First-principles data

According to PBEsol, the rhombohedral Ga$_{2}$Al$_{3}$As$_{3}$Sb$_{2}$ (11-20) surface (space group R3m, #160) (8.3 Å thick film) has a CBM depth below vacuum of 4.20 eV.

According to HSE06@PBE, a sheet of monoclinic Ge$_{2}$SSe (space group P2$_{1}$/m, #11) (2-layer stack) has a CBM depth below vacuum of 3.26 eV.

At the PBEsol level, a sheet of InSbSe$_{3}$ (remark: doubtful) shows a CBM depth below vacuum of 5.11 eV.

At the HSE06@PBE level, the 4H-SiC (10-10) surface (slab thickness 10.7 Å, H-passivated) shows a CBM depth below vacuum of 2.02 eV.

According to LDA, the monoclinic SiO$_{2}$ (010) surface (space group Cc, #9) (4.3 Å thick film) has a CBM depth below vacuum of 3.16 eV. Measurements on SiO2 (phase not stated) find an electron affinity of 0.9 eV.